Calculated properties

Formula, Symmetry, Case, Functional, Remark, Isotropic hyperfine parameter a for zirconium-91 [MHz]
HfZrO4, Pc, "Y on Zr's site next to a vacancy of O, polar orthorhombic phase, Hf and Zr in alternate (001) planes, charge +2, spin 1/2, on the O site with 1 Hf and 2 Zr at a mean 2.11 Å, about C1 symmetry, nucleus: Zr with 7 O at 2.02 to 2.27 Å, 3.07 Å from the atom with the most spin", r2SCAN on HSE06 geometries, the isotropic part is numerically unsure by about 3 MHz; the isotropic part lacks core polarization; in a test radical the isotropic part was over 25% off the all-electron value, 3.19
monoclinic ZrO2, P21/c, "Cl on O's site next to Si on Zr's site, charge 0, spin 1/2, on the O site with 3 Zr at a mean 2.09 Å, about C1 symmetry, nucleus: Zr with 7 O at 2.07 to 2.27 Å, 3.18 Å from the atom with the most spin", DFT-HSE06, "hardly checked against measurements for such a metal; this charge is never the stable one; much of the isotropic part may be the PAW potential's error; the isotropic part is numerically unsure by about 3 MHz; the orbital term is left out, and may be large; the isotropic part lacks core polarization", 32.4